First-principles data

A Ga atom (bonded to 4 O at 1.82 to 1.89 Å) in low-density amorphous InGaZnO4 (5.24 g/cm³) (defect-free, melt-quenched sample 8) was studied in HSE06 on r2SCAN geometries (remark: such values missed their lab check; a learned potential made the glass), where its ⁷¹Ga QCC (C_Q) equals 11.8 MHz.